an isolated slab with 4 metal-atom layers built from bulk ferroelectric Pca21 ZrO2 in the (010) orientation (polar axis [001], F-substituted surfaces, 2 O per 27 Å² on each face exchanged for 2 F apiece) was studied in one-shot HSE06 on r2SCAN+rVV10 orbitals and geometries (remark: not checked against measurements; the bare film is only metastable; it may have no barrier to the lower form; only metastable), where its total-energy change per oxygen atom of the bare film replaced by 2 F, with uptake of HF and release of H2O (exothermic if negative) equals -2.263 eV and its ionization potential change ΔI compared with the bare slab (bulk valence band top to vacuum level, both faces averaged) equals 1.23 eV.

An In atom (bonded to 4 O at 1.98 to 2.32 Å; 2.9 Å from the defect's centre; 1.6 Å into the amorphous SiO2 from the interface) at an O vacancy with added N (charge +5; 0.5 Å into the amorphous InGaZnO4 from the interface) in a stack of a-SiO2 on a-InGaZnO4 was studied in r2SCAN ΔSCF on HSE06 geometries (remark: atoms' shifts narrowly missed their lab check; one small model of the interface; includes a wider rearrangement of the stack; an unsure alignment; atoms move off their sites; the passivant doesn't stay bonded at the defect), where its In 3d core-level shift (CLS) referenced to the same atom in the defect-free cell equals 2.03 eV.

Within r2SCAN meta-GGA, an Os atom occupying a Ga lattice site in monoclinic Ga2O3 (6-coordinate Ga site, mean Ga–O bond length 2.00 Å, spin-only moments 2 μB (charge +1) and 1 μB (charge 0)) (remark: such values missed their lab check) is found to have a Franck–Condon shift dFC in charge state +1, from the geometry of charge state 0 of 0.76 eV, an electron–phonon coupling strength (Huang–Rhys factor) in charge state +1, from the geometry of charge state 0 of 13, an effective phonon energy at charge +1, +1/0 configuration coordinate of 50 meV, a Franck–Condon shift dFC in charge state 0, from the geometry of charge state +1 of 0.72 eV, an electron–phonon coupling strength (Huang–Rhys factor) in charge state 0, from the geometry of charge state +1 of 13 and an effective phonon energy at charge 0, +1/0 configuration coordinate of 49 meV.

Within DD-PBE0 on HSE06 geometries, a Ti atom occupying a Hf lattice site adjacent to a Sc atom occupying a Hf lattice site in HfO2 (space group Pca21) (charge 0, spin 1/2, about C1 symmetry, nucleus: Ti with 7 O at 1.98 to 2.28 Å, part of the defect, 2.03 Å from the atom with the most spin) (remark: transition-metal guests' couplings missed their lab check; a lower, rearranged state exists; much of the isotropic part may be the PAW potential's error; the electron may be partly the host's own; the orbital term is left out, and may be large) is found to have an A_iso(⁴⁷Ti) of 3.96 MHz.